Simulation summary

Calculations on F substituting for O (site 6 of 7) in PbZr3O7 in P21/m (1 in 28) with r²SCAN yield a ΔE_sub of 1.7 eV.